Computed values

[DFT-PBEsol] Ge3Si (P3m1): cell parameter a = 3.967 Å, cell parameter along the c axis = 13.00 Å
[DFT (LDA)] MoTaC2(11-20) (P-6m2), film 4.4 angstroms in thickness: vacuum work function = 4.49 eV
[DFT-PBE] GeSi11 (P3m1), V_Si⁰ center (site 10 of 11), 36 atoms per supercell: mean radial displacement of the defect's first coordination shell (positive outward) = -0.147 Å, largest displacement of a host atom = 0.268 Å
[PET-OMat-S+D3(BJ) (machine-learned potential)] Sn2Si3C4Ge (P1): volume per atom = 14.0 Å^3/atom
[DFT-PBEsol] diniobium carbide (Nb2C) (P-3m1), V_Nb⁰ center, biaxial ε∥ = -1% on (0001), 27 atoms/cell: near-Fermi-level density of states (DOS, window half-width ≈ 0.4 eV) = 0.563 states/eV per atom
[DFT-r2SCAN] C15 Bi2Cs, Sb_Bi center, substituted fraction x = 1/16 (remark: doubtful: it includes the strain energy of another functional's geometry): energy of substitution = 0.09 eV
[SevenNet-0 (machine-learned potential)] Pb3SnPdFe (C2): formation energy per atom = 0.02 eV per atom
[DFT-PBE] Si3CGe2(11-20) (P3m1), film 5.4 angstroms in thickness (remark: doubtful: it includes the strain energy of another functional's geometry): surface energy = 0.67 J m⁻²
[DFT-PBE] B3 titanium carbide, H_i⁰ center, 32-atom supercell, Ti-rich conditions (remark: doubtful: it includes the strain energy of another functional's geometry): formation energy E_f = -0.06 eV
[PBE+D3(BJ)] Sn2HfSe6 (C2/m), freestanding sheet, 1 layer thick: formation energy per atom = -0.55 eV per atom
[DFT-PBE] NbTaN2 (Cm): near-Fermi-level density of states (DOS, window half-width ≈ 0.4 eV) = 0.130 states/eV per atom
[PET-OMat-S (machine-learned potential)] Ga3P2As (Imm2): formation energy per atom = -0.39 eV per atom